Calculated properties

| formula | space group | case | method | r_min(K–S), charge state q = 0 [angstrom] | off-center displacement of K (charge state 0) [angstrom] | r_min(K–S), charge state q = -1 [angstrom] | off-center displacement of K (charge state -1) [angstrom] | r_min(K–S), charge state q = -2 [angstrom] | off-center displacement of K (charge state -2) [angstrom] |
|---|---|---|---|---|---|---|---|---|---|
| tungstenite (tungsten disulfide) | P6₃/mmc | K atom occupying a W lattice site (KW) | DD-RSH-CAM | 2.58 | 0.47 | 2.62 | 0.26 | 2.65 | 0.03 |